DFT results

ordinary Si–Si bond in the vicinity of the Si(001)/SiO<sub>2</sub> interface, 0.2 Å into the amorphous SiO2 from interface 2, total charge 0, reaction: Si-Si + HCl → Si-Cl + H-Si by HSE06 hybrid DFT (remark: one path at one site in one model; an end point may not be fully relaxed; not checked against measurements) => initial-state energy on the reaction path, measured from the bare neutral site and isolated HCl 0.42 eV
OH-covered 4H-SiC (0001) face (one OH per topmost silicon atom), surface Si atom (bonded to O and 2 C, and to F of the adsorbate; 1.4 Å below the adsorbate-free surface's top heavy atom) beside reacted F2 (split into F (on Si) and HF (with H from the slab, with no bond to the surface)), adsorption density 1.02 nm⁻² by HSE06 ΔSCF on r2SCAN+rVV10 geometries (remark: an idealized termination; other products may be lower) => binding energy E<sub>b</sub> of the silicon 2p3/2 level with respect to the vacuum level of the surface without adsorbates (calibrated to one measured line) 106.40 eV, Si 2p3/2 relative binding energy (substrate line set to zero) 0.93 eV
ruthenium metal in P6<sub>3</sub>/mmc, no. 194, copper impurity atom on the (0001) facet, close-packed A step with fourfold microfacet, stepped (01-19) without reconstruction (A and B steps alternate, average terrace width 10.5 Å), substitutional Cu_Ru in the topmost layer at the terrace center, 8.1 Å of step per Cu by DFT (PBEsol) (remark: converged only to about 0.04 eV) => work-function shift Δφ with respect to the clean surface 0.00 eV
SiI<sub>3</sub>N(CH<sub>3</sub>)<sub>2</sub> on Si-terminated TaSi<sub>2</sub>(10-12) by rev-vdW-DF2 (remark: this method missed its lab check on binding energies) => Gibbs free energy change on adsorption (harmonic) at 200 °C and 10 Pa 0.55 eV, Gibbs free energy change on adsorption (harmonic) at 300 °C and 10 Pa 0.85 eV, Gibbs free energy change on adsorption (harmonic) at 400 °C and 10 Pa 1.14 eV
amorphous SiO2 with 4.1 OH per nm², Mo atom (in C12H31MoN4; bonded to 4 N, and to O of the surface) of reacted Mo(NtBu)2(NMe2)2 (turned into C12H31MoN4 (with H from the slab, on O)), coverage 0.34 per nm² by PBEsol ΔSCF on r2SCAN+rVV10 geometries (remark: not checked against measurements; one small patch, and a learned potential made the glass; the surface is metastable, as it has a lower form; other products may be lower; less sure for a transition metal in a compound) => core-level Mo 3d5/2 binding-energy shift (relative to Mo bonded to 4 N in gaseous Mo(NtBu)2(NMe2)2) 0.57 eV
one Li atom on free-standing pristine monolayer GaSe, where it lands, in a periodic sheet of 64 atoms by HSE06+rVV10 on r2SCAN+rVV10 geometries (remark: the spin state depends on the k-mesh) => highest occupied molecular orbital (HOMO) energy with respect to the vacuum on the atom's side of the sheet -3.25 eV, LUMO energy relative to the vacuum level on the atom's side -2.95 eV
reaction OCH<sub>2</sub>CF<sub>3</sub>(g) + e⁻ → CF<sub>3</sub>CH<sub>2</sub>(g) + O⁻(g), parent molecule: 2,2,2-trifluoroethoxyl radical by PBE0-D3(BJ)//ωB97X-D3(BJ) (remark: not checked against measurements) => reaction threshold energy from thermochemistry at 0 K 2.55 eV
interstitial O<sub>2</sub> in a-InGaZnO<sub>4</sub> (cooling rate 270 K/ps), void-adjacent site whose q = 0 configuration is triplet O<sub>2</sub> with neither O metal-bound by r2SCAN meta-GGA (remark: a learned potential made the glass; not checked against measurements, and a related check on crystals missed; one site in one model; includes a lasting rearrangement of the glass) => (−2/0) charge transition level below the CBM 0.32 eV, (−1/0) charge transition level below the CBM 0.40 eV, (−2/−1) charge transition level below the CBM 0.25 eV
amorphous Ga-Zn mixed oxide with a molar Ga-to-Zn ratio of 1:1, O atom (neighbours Ga at 1.83 Å (which has 3 O), Ga at 1.85 Å (4 O), Zn at 1.91 Å (4 O); 2.95 Å from the defect) at an O vacancy (charge +1; the missing O was bonded to 1 Ga and 2 Zn; nearest metals Ga at 1.8 Å, Zn at 2.1 Å, Zn at 2.2 Å, Ga at 2.9 Å and Ga at 3.3 Å) by r2SCAN meta-GGA (remark: a learned potential made the glass; this form is never the stable one in HSE06) => l = 0 component of the spin population in the atom's PAW augmentation sphere 0.011 electrons, p component of the local spin magnetization in the PAW sphere 0.047 electrons
amorphous In-Ga-Zn oxide (In:Ga:Zn = 4:2:3), In atom (bonded to 4 O and 1 H; to 5 O without the defect; 2.08 Å from the defect) at an O vacancy holding one H (charge +1; as H on metal; the missing O was bonded to 3 In; nearest metals In at 2.1 Å, In at 2.2 Å, In at 2.4 Å, In at 3.1 Å and In at 3.2 Å) by r2SCAN meta-GGA (remark: not checked against measurements; a learned potential made the glass; without the cell's charged background, about 0.2 eV higher per unit of positive charge; with the core hole its sign may differ) => In 1s binding energy shift without final-state effects, relative to the In average in the defect-free film 0.04 eV, change in the atom's initial-state In 1s binding energy on introducing the defect 0.53 eV
monoclinic (P21/c) HfO2 with La on 6.25% of the cation sites and Nb on 6.25% of the cation sites, stress-free, one quasi-random Hf28La2Nb2O64 cell by HSE06 hybrid DFT (remark: not checked against measurements) => shortest edge length of the pseudo-cubic unit cell 5.161 Å, intermediate pseudocubic lattice parameter 5.196 Å, maximum pseudocubic lattice parameter 5.343 Å
amorphous Ga-Zn mixed oxide with a molar Ga-to-Zn ratio of 2:1, O atom (bonded to 2 Ga and 1 Zn; 3.89 Å from the defect) at interstitial H (charge +1; as a hydroxyl; nearest metals Ga at 2.2 Å, Ga at 2.3 Å, Ga at 2.6 Å, Ga at 2.8 Å and Ga at 3.4 Å) by HSE06 on r2SCAN geometries (remark: such values missed their lab check; a learned potential made the glass) => ¹⁷O C_Q 4.53 MHz